DFT results

Calculations on Vac_Hf⁰ in MgHfPt₂Sb₂ (Fdd2, orthorhombic) (24-atom supercell, elemental reference states) with PBEsol yield a defect formation energy of 3.16 eV.

Calculations on Vac_Si⁰ (site 1 of 3) in Ti₄Pt₄GeSi₃ (R3m, rhombohedral) (36-atom supercell, elemental reference states) with HSE06 (remark: doubtful: it includes the strain energy of another functional's geometry) yield a defect formation energy of 4.73 eV.

With PBEsol, we obtain for a neutral H interstitial in CuPbAsS3 (Pmn21) (24-atom cell, from the pure elements) a defect formation energy of 0.78 eV.

Calculations on a neutral Fr interstitial in Fr2WF6 (Fm-3m) (36-atom cell, from the pure elements) with TM (remark: doubtful: it includes the strain energy of another functional's geometry) yield a defect formation energy of -0.04 eV.

With r2SCAN, we obtain for Vac_Co⁰ in Ba₂UCoS₆ (Fm-3m, cubic) (40-atom supercell, elemental reference states) (remark: doubtful: it includes the strain energy of another functional's geometry) a defect formation energy of 2.45 eV.

Calculations on Si_Ge⁰ (site 12 of 13) in ordered Sn₀.₁₂₅Ge₀.₈₁₂₅Si₀.₀₆₂₅ (P3m1, trigonal) (48-atom supercell, elemental reference states) with AM05 yield a defect formation energy of 0.12 eV.

With PBEsol, we obtain for Vac_I⁰ in BaSn₂F₅I (Pmma, orthorhombic) (36-atom supercell, elemental reference states) a defect formation energy of 3.05 eV.

With PBEsol, we obtain for Vac_Pb⁰ (next to 2 S, 3 Se and 1 Te) in Pb₆S₂Se₃Te (P-1, triclinic) (36-atom supercell, elemental reference states) a defect formation energy of 2.09 eV.

Calculations on Caᵢ⁰ in Ca₆InO₈ (Fm-3m, cubic) (30-atom supercell, elemental reference states) with r2SCAN yield a defect formation energy of -8.74 eV.

With PBEsol, we obtain for Vac_O⁰ (4-fold site) in Li₂SiO₃ (Cmc2₁, orthorhombic) (36-atom supercell, elemental reference states) a defect formation energy of 5.74 eV.

With PET-OMat-S (machine-learned potential), we obtain for a neutral S vacancy (site 1 of 3) in Cd4HgS3Te2 (Cm) (30-atom cell, from the pure elements) a defect formation energy of 2.58 eV.

With r2SCAN+rVV10, we obtain for Vac_H⁰ (site 2 of 2) in Na₅H₄F (R-3m, rhombohedral) (40-atom supercell, elemental reference states) a defect formation energy of 1.34 eV.

Calculations on Vac_Ba⁰ (5-fold site) in Ba₂S (P4/nmm, tetragonal) (24-atom cell, S-rich growth conditions) with HSE06 (remark: doubtful: it includes the strain energy of another functional's geometry) yield a defect formation energy of -0.43 eV.

Calculations on Si_Hf⁰ in HfCoSi (Pnma, orthorhombic) (24-atom supercell, elemental reference states) with PBEsol yield a defect formation energy of 2.96 eV.

With rev-vdW-DF2, we obtain for Vac_Pt⁰ in SnPtSSe₃ (P3m1, trigonal) (24-atom supercell, elemental reference states) a defect formation energy of 3.28 eV.

Calculations on Vac_Ge⁰ in Fe₄CoGe₂ (R-3m, rhombohedral) (28-atom supercell, elemental reference states) with r2SCAN yield a defect formation energy of 1.63 eV.